Simulation summary

Q: What does SevenNet-0 (machine-learned potential) give for CdSr2MnO5 in No. 71 (remark: not the ground state; without LO-TO splitting)?
A: The highest Γ-point phonon frequency is 599 1/cm.

Task: estimate the HSE06 result for TaRh in No. 62.
Answer: formation enthalpy -0.6 eV atom⁻¹

Q: What does r2SCAN give for RhNi3Cu4 in No. 139 (at 5 GPa)?
A: The relative change in volume ΔV/V0 is -2.388 %.

Q: What does evGW0@r²SCAN give for Ag2BiGaS4 in No. 121?
A: The calculated band-gap energy is 1.4 eV.